Calculated properties

[HSE06] (101)-oriented ISe2Tl5 surface (space group I4/mcm), half a plane of Tl termination above Se, from the bulk band edges: electron affinity = 3.11 eV
[r2SCAN] (010)-oriented Gd2IrO6 surface (space group P212121), Gd termination above O, from the bulk band edges: electron affinity = 3.35 eV
[r2SCAN+rVV10] (40-1)-oriented Ag2HfTe3 surface (space group C2/m), Te termination above half a plane of Ag and Te, from the bulk band edges: electron affinity = 4.25 eV
[HSE06] CuNiO2 (space group C2/m), (100) surface, ending in O over CuNi, from the bulk band edges: electron affinity = 2.77 eV
[HSE06] (10-11)-oriented ilmenite-type magnesium metasilicate surface, O termination above Si, from the bulk band edges: electron affinity = 1.68 eV
[HSE06] (101)-oriented ordered Ge0.5Si0.5S2 surface (space group I-4), half a plane of S termination above S and Si, from the bulk band edges: electron affinity = 4.85 eV
[r2SCAN+rVV10] (210)-oriented Pb3SnTe4 surface (space group Pm-3m), half a plane of Pb2Te2 termination above PbSnTe2, from the bulk band edges: electron affinity = 3.88 eV
[r2SCAN] (112)-oriented AgCuHgS4Si surface (space group I-4), S termination above AgCuHgSi, from the bulk band edges: electron affinity = 5.88 eV